When monoclinic Ru5PdGa5Pb (C2) (dopants on nearby sites) is calculated with r2SCAN+SOC, the average DOS within approximately ±0.4 eV of the Fermi level is 0.447 states/eV per atom.
When a neutral S vacancy (site 4 of 10) in Ta3NbMoS10 (R3m) (45-atom cell) is calculated with rVV10, the average DOS within approximately ±0.4 eV of the Fermi level is 0.520 states/eV per atom.
We ran rVV10 on In substituting for Ge (8-fold site) in Sr5Ge3 (I4/mcm) (1 in 12) and found that its average DOS within approximately ±0.4 eV of the Fermi level is 0.654 states/eV per atom.
When Zn substituting for Au (Zn_Au) (site 3 of 3) in orthorhombic Ca2Au4Ga3Sn (C222) (1 in every 12 substituted) is calculated with r2SCAN+SOC, the average DOS within approximately ±0.4 eV of the Fermi level is 0.377 states/eV per atom.
When Cu7BiO12 (Im-3) is calculated with vdW-DF2, the average DOS within approximately ±0.4 eV of the Fermi level is 0.441 states/eV per atom.
We ran DFT (PBEsol) on Ti substituting for Zr (Ti_Zr) in hexagonal Sc2ZrAl6 (P6/mmm) (1 in every 6 substituted) and found that its average DOS within approximately ±0.4 eV of the Fermi level is 0.397 states/eV per atom.
When a neutral Al vacancy (V_Al) in tetragonal PtNi3Al4 (I4/mmm) (32-atom supercell) is calculated with r2SCAN meta-GGA, the average DOS within approximately ±0.4 eV of the Fermi level is 0.454 states/eV per atom.
When a neutral Au vacancy (V_Au) in orthorhombic NbRuAu (Cmcm) (36-atom supercell) is calculated with DFT (PBEsol), the average DOS within approximately ±0.4 eV of the Fermi level is 0.578 states/eV per atom.